DFT results

With PBEsol, we obtain for the (110) surface of MgSc2Al (Fm-3m) (9.7 Å film) a calculated band gap Eg of 0.00 eV.
With HSE06, we obtain for trigonal Ce2O6Zr (No. 164) a calculated band gap Eg of 3.30 eV.
With PBE0@PBE, we obtain for potassium nitrate-III(11-20) (film 5.5 angstroms in thickness) a calculated band gap Eg of 6.34 eV.
Calculations on a (0001) surface slab of Cd3Th (≈10-Å-thick layer) with r2SCAN+SOC yield a calculated band gap Eg of 0.00 eV.
Calculations on orthorhombic CdHg2Te3(010) (No. 44) (film 6.9 angstroms in thickness) with AM05 yield a calculated band gap Eg of 1.39 eV.
Calculations on rhombohedral AlAs3Ga4P2 (No. 160) with r²SCAN yield a calculated band gap Eg of 1.37 eV.
With HSE06, we obtain for monoclinic GaO3Sc (No. 12) a calculated band gap Eg of 5.10 eV.
With HSE06, we obtain for monoclinic ordered Zr0.5Ti0.5S2 (No. 7) a calculated band gap Eg of 1.35 eV.